Compound  Space group  Case  Method  Result  experimental value
Mg3Pd4Sb4  P-43m  wavelength: 633, thickness: 10  PBEsol, for the best-conducting or the mean polarisation  lowest plasmon energy ħω_p (highest-conductivity or averaged polarization) 2.33 eV  -
sodium lanthanum tin selenide (Na3La3Sn2Se8)  R3m, No. 160  -  r2SCAN  crystallographic density D_x 4.91 g/cc; formation energy with respect to competing phases 6 meV atom⁻¹; cohesive energy E_c 4.24 eV atom⁻¹  -
Hf2S  P-3m1  -  r2SCAN  crystallographic density D_x 11.15 g/cc; formation energy with respect to competing phases 30 meV atom⁻¹; cohesive energy E_c 6.37 eV atom⁻¹; DOS at the Fermi level 0.24 per eV per atom  Hf2S (P63/mmc): density = 11 g/cm³ (x-ray)
SnGeCl2F2  Pc, No. 7  -  HSE06  calculated lowest direct bandgap 4.62 eV  -
NaBBr4  I41/a  -  r2SCAN+rVV10  low-frequency dielectric constant 7  -
BaCS3  R3m  -  r2SCAN+rVV10  m_e* 0.77 m0  -
Cs2SnBiAs  Pbam  -  r2SCAN  magnetization M 0.0 Bohr magnetons per atom  -
Ga2TeSe2  I41md, No. 109  -  r2SCAN+rVV10 with independent particles and r2SCAN+rVV10's gap  IPA optical dielectric constant 7.23; spread of the absorption onset energy E_onset between polarisations 0.01 eV  -
RbScZnPo3  Cmcm, No. 63  -  HISS  calculated HISS band gap 1.61 eV; offset of the lowest direct gap above the band gap calculated with HISS 0.00 eV  -
copper indium tin selenide (CuInSnSe4)  I-4, No. 82  -  r2SCAN with spin-orbit coupling  r²SCAN single-axis weight of the spin polarisation at the bottom of the conduction band 50 %; CB-edge spin splitting Δ_c from r2SCAN 1 meV; valence-band-edge spin splitting calculated with r²SCAN 0.000 meV; spin-orbit split-off energy Δ_SO (r2SCAN) 0.180 eV; α_R (CBM, r2SCAN) 0.17 eV Å  -
NaCa3Rh3H12  R-3m  -  r2SCAN  magnetization M 0.0 Bohr magnetons per atom  -
calcium beryllium germanide (CaBeGe)  P4/nmm, No. 129  compare: structure  BEEF-vdW  DFT formation energy E_form (BEEF-vdW) -0.350 eV atom⁻¹; BEEF-vdW ensemble standard deviation of the formation energy 0.134 eV atom⁻¹; σ(ΔE) relative to the lower-energy polymorph reported in its trial 54 meV atom⁻¹; proportion of the ensemble in which it is energetically favoured over the lower-lying structure from its trial report 19 %  -
Li3Pd4Pb  P4/mmm  -  PBEsol  resistivity of a square wire of width 8 nm at 300 K 12.7 micro-ohm cm  -
Mg-Zn-Ga compound MgZnGa  Pnma, No. 62  -  r2SCAN  spectral bandwidth of optical hyperbolicity 0.00 eV; C* 4; L* colour parameter 86; a* value -2; b* value -3; minimum plasma frequency over polarization directions 4.52 eV  -
Sr2O(CN2)  R-3m, No. 166  -  r2SCAN  atomic volume 17 Å³/atom  -
barium strontium calcium telluride (BaSrCa2Te4)  P63/mmc, No. 194  -  r2SCAN+rVV10, averaged at 300 K  mean hole effective mass m_h* 0.45 m0  -